Computed values

At the SCAN level, the (100) surface of Al2PAs (space group Pca21) (10.2 Å film) shows an electron affinity of 4.11 eV. According to DFT (LDA), a (11-20)-oriented ZnWN2 surface (space group P63/mmc, no. 194) (4.3 Å film) has an electron affinity of 4.36 eV.